HSE06 run on LaSc₂Ga₂ [No. 139], (100) surface, slab thickness = 6.6 Å finished: calculated band gap = 0.00 eV
r2SCAN run on PbSe₂ [No. 140], (100) surface, slab thickness = 6.4 Å (remark: doubtful: the gap is so narrow that the bands may be crossed or inverted) finished: calculated band gap = 0.13 eV
HSE06 run on LaMnFeSi₂ [No. 119], (100) surface, slab thickness = 5.9 Å finished: calculated band gap = 0.00 eV
LDA run on Ba₂SrCaS₄ [No. 65] finished: calculated band gap = 2.01 eV
HSE06 run on Au₃Sb₂ [No. 166], (112̄0) surface, slab thickness = 7.9 Å finished: calculated band gap = 0.00 eV
r2SCAN+rVV10 run on Ni₄Cu₅ [No. 139] finished: calculated band gap = 0.00 eV
PBEsol run on NiSiO₃ [No. 15], (001) surface, slab thickness = 7.3 Å (remark: doubtful: the cells may differ in a second way, such as a distortion that only some of them made, so their differences needn't come from the stated change) finished: calculated band gap = 0.18 eV
PBEsol run on SrPbCu₄O₆ [No. 12] (remark: doubtful: it relaxed to a cell whose proportions differ from the given one's by over 8%) finished: calculated band gap = 0.00 eV
HSE06 run on Nb₂CuAl₃ [No. 194], (101̄0) surface, slab thickness = 8.8 Å finished: calculated band gap = 0.00 eV
HSE06 run on Ta₂Nb₂Ru [No. 12] finished: calculated band gap = 0.00 eV
HSE06 run on Ti₄CoBi₂ [No. 140], (101) surface, slab thickness = 4.4 Å (remark: doubtful) finished: calculated band gap = 0.28 eV
PBEsol run on YHf₄Ru₅ [No. 123], (110) surface, slab thickness = 6.9 Å finished: calculated band gap = 0.00 eV
PBEsol run on Sr₂Ag₂In [No. 15], (100) surface, slab thickness = 10.2 Å finished: calculated band gap = 0.00 eV
HSE06 run on Hf2Nb2CN3 [P2/m] finished: calculated band gap = 0.00 eV
SOGGA run on SnPtTa₄S₁₂ [No. 2] finished: calculated band gap = 0.00 eV
HSE06 run on VW₂GeSi₅ [No. 42] finished: calculated band gap = 0.00 eV